Simulation summary

* Al_4/ML-WSe2 (ML = monolayer), adsorbed without reacting with the surface: PBEsol (remark: the same calculation in r2SCAN+rVV10 missed its lab check) energy of the heaped or upright form less the flat-lying form 0.64 eV
* Ag_2 cluster on the clean α-Al2O3(0001) surface, adsorbed without reacting with the surface: PBEsol (remark: the same calculation in r2SCAN+rVV10 missed its lab check; the flat form isn't level) energy of the heaped or upright form less the flat-lying form 0.76 eV
* a 3-atom Pd cluster on TiN(111), with a full layer of NH in the places of the next N, unreacted with the surface: PBEsol (remark: the same calculation in r2SCAN+rVV10 missed its lab check; a lower flat form between the capping groups may have been missed; an idealized termination) energy of the heaped or upright form less the flat-lying form -0.43 eV
* a 3-atom Mn cluster on monolayer MoS2, unreacted with the surface: r2SCAN+rVV10 (remark: this method missed its lab check; rests on an intact structure that is metastable against reacting with the surface; its magnetic state differs between methods) energy of the heaped or upright form less the flat-lying form 0.05 eV
* a 6-atom W cluster on bare wurtzite ZnO(10-10), unreacted with the surface: r2SCAN+rVV10 (remark: this method missed its lab check; a larger cell may hold a lower, longer shape; rests on an intact structure that is metastable against reacting with the surface; the flat form isn't level) energy of the heaped or upright form less the flat-lying form -0.76 eV
* manganese cluster (n = 5) on a bare TaN(100) substrate in the distorted cubic phase, adsorbed without reacting with the surface: PBEsol (remark: the same calculation in r2SCAN+rVV10 missed its lab check; a soft, vacancy-free slab, unlike the real crystal) energy of the heaped or upright form less the flat-lying form -0.65 eV
* a 3-atom Bi cluster on Si(100)-(2×1), with one H on each dimer atom, unreacted with the surface: rev-vdW-DF2 (remark: the same calculation in r2SCAN+rVV10 missed its lab check; rests on an intact structure that is metastable against reacting with the surface) energy of the heaped or upright form less the flat-lying form -0.04 eV
* adsorbed Al5 cluster on the basal plane of monolayer 1T-PtSe2, adsorbed without reacting with the surface: r2SCAN+rVV10 (remark: this method missed its lab check; rests on an intact structure that is metastable against reacting with the surface; the flat form isn't level) energy of the heaped or upright form less the flat-lying form -0.02 eV
* Mo_5 on one layer of hexagonal BN (h-BN), adsorbed without reacting with the surface: rev-vdW-DF2 (remark: the same calculation in r2SCAN+rVV10 missed its lab check) energy of the heaped or upright form less the flat-lying form -1.41 eV
* TiC(100)-supported Ta_5 cluster (bare support), adsorbed without reacting with the surface: PBEsol (remark: the same calculation in r2SCAN+rVV10 missed its lab check; rests on an intact structure that is metastable against reacting with the surface) energy of the heaped or upright form less the flat-lying form 0.32 eV
* Fe_4 cluster on the clean m-HfO2(-111) surface, adsorbed without reacting with the surface: HSE06+D3(BJ)//r2SCAN+rVV10 (remark: the same calculation in r2SCAN+rVV10 missed its lab check; the program warned about an electronic state) energy of the heaped or upright form less the flat-lying form 0.23 eV
* Mn4 cluster on Ru(0001), adsorbed without reacting with the surface: RPBE (remark: the same calculation in r2SCAN+rVV10 missed its lab check) energy of the heaped or upright form less the flat-lying form 1.52 eV
* 4 Mo atoms clustered on an α-cristobalite SiO2(101) surface having 4.9 single surface hydroxyls (one OH per Si) per nm², adsorbed without reacting with the surface: PBEsol (remark: the same calculation in r2SCAN+rVV10 missed its lab check; may include a change of the surface itself; rests on an intact structure that is metastable against reacting with the surface; the flat form isn't level) energy of the heaped or upright form less the flat-lying form 0.61 eV
* Cu_4/ML-MoTe2 (ML = monolayer), adsorbed without reacting with the surface: rev-vdW-DF2 (remark: the same calculation in r2SCAN+rVV10 missed its lab check) energy of the heaped or upright form less the flat-lying form 0.04 eV
* a 6-atom Sn cluster on bare tetragonal W2N(001), of the β-Mo2N type, unreacted with the surface: RPBE (remark: the same calculation in r2SCAN+rVV10 missed its lab check; the surface is metastable, as it has a lower form) energy of the heaped or upright form less the flat-lying form 0.04 eV
* AlN(10-10)-supported Zn_2 cluster (bare support), adsorbed without reacting with the surface: HSE06+D3(BJ)//r2SCAN+rVV10 (remark: the same calculation in r2SCAN+rVV10 missed its lab check; the heaped form may be barely stable, or a saddle) energy of the heaped or upright form less the flat-lying form 0.47 eV